We ran HSE06 at r2SCAN's lattice on the C–Mg complex (C_Si–Mg_Si) in quartz (SiO₂) [P3₂21] (charge -2, C1 symmetry, local vibrational mode: the highest of 4, mainly a stretch of O-C) (remark: its lab check passed, but had no case like this) and found that its harmonic wavenumber ν̃ is 1417 cm-1.

We ran rev-vdW-DF2 on the band of the umbrella of CH3 bonded to N (4 modes per cell) at the reacting site after the step Si-H* + HfCp(NMe2)3 → Si-Hf(C5H5)(NMe2)2* + HNMe2 on H–Si(100)(2×1) with one Si–H bond per dimer atom (cell covering 1.2 square nanometres) (remark: the product may have lower forms) and found that its intensity-weighted centroid of the harmonic frequencies is 1393 cm-1.